crystal; symmetry; theory; permittivity at 633 nm (ε1); permittivity at 633 nm (ε2)
Cu2SiTe4; I-42m; r2SCAN+rVV10; 2.2; 2.4